Simulation summary

Within r²SCAN+U, In2VF4 [Pbam] is found to have a mean Bader basin volume V_Bader of In of 28.1 Å3, a mean Bader basin volume V_Bader of V of 10.5 Å3 and a mean Bader basin volume V_Bader of F of 14.9 Å3. Within DFT (r2SCAN), TlBa2YCu2O7 [P4/mmm] is found to have an elastic tensor component C11 of 226 GPa, an elastic tensor component C12 of 104 GPa, an elastic tensor component C13 of 61.7 GPa, an elastic tensor component C33 of 156 GPa, an elastic tensor component C44 of 47.0 GPa and an elastic tensor component C66 of 84.1 GPa. La11Pd4Zn9 [Cmmm] was studied in DFT (r2SCAN), where its plasma frequency ω_p equals 2.44 eV, its square root of the mean-square Fermi velocity equals 2.75 ×10⁵ m/s, its interconnect figure of merit ρλ equals 24.8 ×10⁻¹⁶ Ω m², its lowest plasma frequency ω_p equals 1.70 eV, its maximum plasma frequency equals 3.26 eV and its ρλ along the most favorable axis equals 14.5 ×10⁻¹⁶ Ω m². Within r²SCAN+rVV10, Rb5AsS4F2 [Amm2] is found to have an enthalpy of formation of -1.6 eV/atom.